At the r2SCAN level, the C5Nb5Zr (0 1 0) surface (space group #12) shows a specific surface energy of 1.77 J/m^2. At the r2SCAN+rVV10 level, the Cd2KSb2 (2 0 1) surface (space group #129) shows a specific surface energy of 0.46 J/m^2. According to r2SCAN, the orthorhombic GaLaO3 (1 2 1) surface (space group #62) has a specific surface energy of 1.24 J/m^2. According to r2SCAN, the SiZr2 (3 1 2) surface (space group #140) has a specific surface energy of 2.13 J/m^2. At the r2SCAN level, the Al4Fe3Mn (1 1 0) surface (space group #139) shows a specific surface energy of 1.74 J/m^2. According to r2SCAN, the (10-14) surface of Zr6ON (space group R32) has a specific surface energy of 1.99 J/m^2. According to r2SCAN+rVV10, the Cu2GeS2Te (0 1 1) surface (space group #44) has a specific surface energy of 0.53 J/m^2. According to r2SCAN, the As2Sc2Ti (0 0 1) surface (space group #129) has a specific surface energy of 0.84 J/m^2. At the r2SCAN level, the CuTe3ZnZr (1 0 0) surface (space group #12) shows a specific surface energy of 0.24 J/m^2. At the r2SCAN level, the (101) surface of SrIn2O4 (space group Pnma) shows a specific surface energy of 1.37 J/m^2. At the r2SCAN level, the Ti2Zr (11-21) surface (space group #191) shows a specific surface energy of 1.99 J/m^2. At the r2SCAN level, the (40-1) surface of Pt2Ge5 (space group C2/c) (remark: perhaps lowered by a distortion) shows a specific surface energy of 0.70 J/m^2. According to r2SCAN, the SbTi6Zn (1 1 1) surface (space group #200) has a specific surface energy of 1.74 J/m^2. At the r2SCAN level, the Ca2LaO6Ru (1 1 -1) surface (space group #7) (remark: may be polar) shows a specific surface energy of 1.30 J/m^2. At the r2SCAN+rVV10 level, the SeTe2Zn3 (0 1 0) surface (space group #9) shows a specific surface energy of 0.46 J/m^2. According to r2SCAN, the As12Be8GeP4Sn7 (-1 2 1) surface (space group #1) has a specific surface energy of 0.91 J/m^2.